Task: estimate the r2SCAN result for BaB2O4 (Pbcn).
Answer: E_form -2.9 eV/atom

Q: What does r2SCAN give for Rh2ZnAl (Fm-3m)?
A: The E_form is -0.9 eV/atom.

Q: What does r2SCAN give for MgScVS4 (Imma)?
A: The E_form is -1.7 eV/atom.

Task: estimate the r²SCAN+rVV10 result for TlCsSiTe3 (C2/m).
Answer: E_form -0.6 eV/atom

Q: What does r2SCAN give for Y2LiSi2 (P4/mbm)?
A: The E_form is -0.7 eV/atom.

Q: What does r2SCAN give for NbAg6F12 (R-3)?
A: The E_form is -1.9 eV/atom.

Q: What does r2SCAN give for CaCu5-type Cu5La (P6/mmm)?
A: The E_form is -0.1 eV/atom.
In experiments on Cu5La (P6/mmm), the formation enthalpy is -75.7 kJ/mol, or -0.131 eV/atom (298 K).

Q: What does r²SCAN+rVV10 give for TaTeS (P2_1/m)?
A: The E_form is -0.8 eV/atom.

Task: estimate the r2SCAN result for InZr2B2 (Cmmm).
Answer: E_form -0.7 eV/atom

Q: What does r2SCAN give for Mg23La6C (Fm-3m)?
A: The E_form is -0.1 eV/atom.

Q: What does r2SCAN give for MgRb2O2 (Ibam)?
A: The E_form is -1.8 eV/atom.

Q: What does r2SCAN give for Ag5KF6 (C2/m)?
A: The E_form is -1.4 eV/atom.

Task: estimate the r²SCAN+rVV10 result for NpTl4S4 (C2/m).
Answer: E_form -1.0 eV/atom

Q: What does r²SCAN+rVV10 give for PuHIBr (R3m)?
A: The E_form is -1.4 eV/atom.

Q: What does r2SCAN give for Co8VZr3 (R3m)?
A: The E_form is -0.2 eV/atom.

Task: estimate the r²SCAN+U result for VScNaCl6 (P-31c).
Answer: E_form -2.1 eV/atom

Task: estimate the r2SCAN result for Sr3In4Ge2 (C2/m).
Answer: E_form -0.6 eV/atom

Task: estimate the r2SCAN result for Zr2Hf2Mg (C2/c).
Answer: E_form 0.1 eV/atom

Q: What does r²SCAN+rVV10 give for Y5SrSe6 (C2/m)?
A: The E_form is -2.1 eV/atom.

Task: estimate the r²SCAN+rVV10 result for Ba10Sb4O3 (I4/mmm).
Answer: E_form -1.8 eV/atom

Task: estimate the r2SCAN result for RbLuBeS3 (Cmcm).
Answer: E_form -1.8 eV/atom

Q: What does r²SCAN+rVV10 give for PbCs4O3 (P2_1)?
A: The E_form is -1.4 eV/atom.

Task: estimate the r2SCAN result for Ag2Pd4La3 (C2/m).
Answer: E_form -0.7 eV/atom

Task: estimate the r2SCAN result for Zr2P2O12S (Pc).
Answer: E_form -2.7 eV/atom

Q: What does r2SCAN give for InAgCa2 (P4/mmm)?
A: The E_form is -0.4 eV/atom.

Task: estimate the r2SCAN result for PdHf6As2 (P-62m).
Answer: E_form -0.7 eV/atom

Q: What does r2SCAN give for AlZrHf2 (P4/mmm)?
A: The E_form is -0.3 eV/atom.

Task: estimate the r2SCAN result for GaRh3Sc4 (P4/mmm).
Answer: E_form -1.0 eV/atom

Task: estimate the r2SCAN result for Al2Fe5V (I4/mmm).
Answer: E_form -0.1 eV/atom

Q: What does r2SCAN give for Ga3Co2Y2 (C2/m)?
A: The E_form is -0.5 eV/atom.

Q: What does r²SCAN+rVV10 give for Np3YTl4S8 (R-3m)?
A: The E_form is -1.6 eV/atom.

Q: What does r2SCAN give for GaNb14Ta (P4/mmm)?
A: The E_form is 0.0 eV/atom.